Simulation summary

1. orthorhombic Sc3InGaN5 in Imm2, No. 44: r²SCAN lowest ω_opt(Γ) (< 0 if imaginary) -75.96 cm⁻¹
2. trigonal Fe2Co in P-3m1, No. 164, biaxial ε∥ = +1.5%, (0001) plane: GGA-PBEsol lowest ω_opt(Γ) (< 0 if imaginary) 200.8 cm⁻¹
3. orthorhombic In5NP3As in Imm2, No. 44, -3% [100] uniaxial strain: GGA-PBEsol lowest ω_opt(Γ) (< 0 if imaginary) 41.51 cm⁻¹
4. tetragonal Ir2CuZn in P4mm, No. 99, +1.5% [100] uniaxial strain: r²SCAN lowest ω_opt(Γ) (< 0 if imaginary) 113.7 cm⁻¹
5. MgCdSeS in Pmm2, -2.25% biaxial strain in the (001) plane: PET-OMAD-S (machine-learned potential) lowest ω_opt(Γ) (< 0 if imaginary) 20.23 cm⁻¹
6. trigonal Zn2STe in P3m1, No. 156: GAM lowest ω_opt(Γ) (< 0 if imaginary) 34.67 cm⁻¹
7. rhombohedral Rb2ZrCl6 in R-3, No. 148: r²SCAN+D3(BJ) lowest ω_opt(Γ) (< 0 if imaginary) 23.99 cm⁻¹
8. cubic Mg6TiO8 in Fm-3m, No. 225: rigid-ion Morse (force field) lowest ω_opt(Γ) (< 0 if imaginary) 156.1 cm⁻¹
9. tetragonal BaHgAsH in P4/nmm, No. 129: HSE (remark: doubtful: it relaxed to a cell whose proportions differ from the given one's by over 8%) lowest ω_opt(Γ) (< 0 if imaginary) -30.01 cm⁻¹
10. orthorhombic Mn5As in Cmmm, No. 65, with the lattice vectors of Co5As: MACE-MPA-0 (machine-learned potential) lowest ω_opt(Γ) (< 0 if imaginary) 100.7 cm⁻¹
11. GeSi2 in I41/amd: r²SCAN lowest ω_opt(Γ) (< 0 if imaginary) 111.8 cm⁻¹, mean κ_lat (T = 300 K) 71.77 W m-1 K-1, lattice thermal conductivity perpendicular to the c axis at 300 K 80.86 W m-1 K-1, directionally averaged lattice thermal conductivity at 300 K without isotope scattering 84.24 W m-1 K-1
12. monoclinic MgAlSiN3 in P21, No. 4: r²SCAN lowest ω_opt(Γ) (< 0 if imaginary) 245.6 cm⁻¹